Computed values

1. BaMg6Zn4 (P-6m2): HISS electronic DOS in a window of about ±0.4 eV centered on the Fermi energy 0.339 states/eV per atom
2. SrAu$_4$ZnIn (I-4m2, #119): DFT (r2SCAN) electronic DOS in a window of about ±0.4 eV centered on the Fermi energy 0.311 states/eV per atom
3. PtAgCu$_2$ (I4/mmm, #139): DFT (r2SCAN) cell volume per atom 14 Å^3/atom
4. SrSn$_2$Ge$_2$ (P-3m1, #164), (11-20) surface plane, 9.6-Å-thick slab: DFT-LDA electronic DOS in a window of about ±0.2 eV centered on the Fermi energy 0.527 states/eV per atom